Crystal  Symmetry  System  Theory  Remark  Highest Γ-point phonon frequency [cm⁻¹]
Ta4Cr3  P6/mmm  -  SevenNet-l3i5 (machine-learned potential)  without LO-TO splitting  314
La2SH4  R-3m, rhombohedral  cell parameters taken from Ac2SH4  DFT-PBEsol  without LO-TO splitting  951
Co2Al3  P-3m1, trigonal  -  DFT-PBEsol  without LO-TO splitting  391
Sc4InGaN6  P2/m  -  DFT-PBEsol  without LO-TO splitting  650
Ba2GaO3Cl  P4/nmm, tetragonal  -  MACE-MPA-0 (machine-learned potential)  without LO-TO splitting  563
Sr4O3F2  C2/m  -  DFT-r2SCAN  without LO-TO splitting  413
YMnPb  P63/mmc  -  DFT-HSE06  without LO-TO splitting  183
Sn2AsS  R-3m, rhombohedral  -  SevenNet-0 (machine-learned potential)  without LO-TO splitting  148